Simulation summary

HSE06 on r2SCAN geometries run on amorphous In-Ga-Zn-O (In:Ga:Zn = 10:1:1), H atom (neighbours In at 1.75 Å (which has 4 O); nearest O at 2.49 and 2.77 Å) at an O vacancy holding one H (charge -1; as H on metal; the missing O was bonded to 3 In; nearest metals Ga at 1.6 Å, In at 2.1 Å, In at 2.1 Å, In at 2.2 Å and In at 3.9 Å) (remark: such values missed their lab check, which had only other elements; a learned potential made the glass; it may ionize in a larger cell; metals trap two of the electrons, and in HSE06 such forms are almost never as stable as charge +1) finished: C_Q (e²qQ/h) of ²H = 0.057 MHz, electric field gradient asymmetry parameter = 0.08